DFT results

Compound & Symmetry & System & Method & Defect formation energy [eV] \\
\hline
ordered In0.625Ga0.375Se0.625S0.375 & P1 & neutral Se on the In site (Se_In) (site 5 of 5), 32-atom supercell, referenced to the pure elements & PBE+D3(BJ) & 2.12 \\